## BeHg4SSe4 [R3m]
MACE-MPA-0 (machine-learned potential) results
volume: 27.2 Å³/atom